Calculated properties

Compound  Space group  System  Method  Result
hexagonal gallium nitride  -  iron atom occupying a gallium lattice site (FeGa), neutral, 5 unpaired electrons  DFT-r2SCAN  d(Fe–N) for the 4 closest N atoms 1.97 Å; Fe–N stretching force constant for the 4 nearest N neighbors 8.1 eV/Å²
wurtzite aluminum nitride  #186  iron interstitial (Fe_i), neutral, 2 unpaired electrons  DFT-PBEsol  d(Fe–N) for the 3 closest N atoms 2.00 Å; Fe–N stretching force constant for the 3 nearest N neighbors 9.1 eV/Å²; d(Fe–Al) for the 3 closest Al atoms 2.26 Å; Fe–Al stretching force constant for the 3 nearest Al neighbors 7.6 eV/Å²; iron–aluminum separation for the 4th to 6th closest neighbouring aluminum atoms 2.31 Å; k_stretch(Fe–Al) for the 4th–6th nearest Al 7.1 eV/Å²